Simulation summary

Fm-3m Co2FeAl(100) on Pm-3m CsBr(100) by r2SCAN+rVV10 with HSE06 band edges (remark: this method failed a lab check: a barrier's change between two metals on one substrate) => barrier height Φ_Bn 1.73 eV, barrier height Φ_Bp 3.84 eV
interface of KTaO₃ with LaAl₀.₂₅Ga₀.₇₅O₃, strained to SrTiO₃ (001) by a dielectric-dependent hybrid+SOC (remark: this method failed a lab check: barrier for electrons) => conduction band offset ΔE_c (positive if lower in KTaO₃) 2.321 eV
HfSi₂ contact to Si(001), with Sb segregation by r2SCAN with HSE06 band edges (remark: this method failed its lab check) => barrier height Φ_Bn 0.21 eV, barrier height Φ_Bp 0.91 eV
CuBr(110)/AlInP₂(112) [zincblende (110)], lattice match 2 by r2SCAN+rVV10 with dielectric-dependent hybrid r2SCAN band edges (remark: not checked against measurements) => valence band offset ΔE_v (positive if lower in AlInP₂) -0.28 eV, conduction band offset ΔE_c (positive if lower in AlInP₂) 0.03 eV
VPt contact to Si(001) by r2SCAN => interface energy per unit area 0.34 J/m²
VSi2 on Si(001), with segregated In by r2SCAN => interface energy per unit area 1.74 J/m²
interface between Pd(111) and CaWO₄(112) (scheelite type) by r2SCAN+rVV10 with HSE06 band edges => barrier height Φ_Bn 2.04 eV
amorphous Pr2Si2O7 on GaN by r2SCAN with hybrid band edges (remark: a learned potential made the glass; 4f levels left out) => valence band offset ΔE_v (positive if lower in Pr₂Si₂O₇) 0.878 eV
Y₅Si₃ contact to Si(001), with Mo segregation by r2SCAN with HSE06 band edges (remark: this method failed its lab check) => barrier height Φ_Bn 0.19 eV, barrier height Φ_Bp 0.93 eV
TiS₃(001)/ScAlCO(011̄2) by r2SCAN+rVV10 with HSE06 band edges => valence band offset ΔE_v (positive if lower in ScAlCO) -0.56 eV, conduction band offset ΔE_c (positive if lower in ScAlCO) -0.64 eV
crystalline TaN on an a-ZrO₂ substrate by r2SCAN with HSE06 band edges (remark: a learned potential made the glass; doubtful) => barrier height Φ_Bp 3.616 eV
I-42d CuAlTe2(110) on F-43m InP(110) by r2SCAN+rVV10 with HSE06 band edges => valence band offset ΔE_v (positive if lower in InP) 0.41 eV